orthorhombic CaPtAgAl5 [Imm2, #44] by r2SCAN → intraband plasma frequency 5.21 eV, √⟨v_F²⟩ 8.77 ×10⁵ m/s, ρ_0λ product 16.5 ×10⁻¹⁶ Ω m², ħω_p,min 4.99 eV, maximum Drude plasma frequency 5.61 eV, product of resistivity and electron mean free path along the most favourable axis 14.3 ×10⁻¹⁶ Ω m²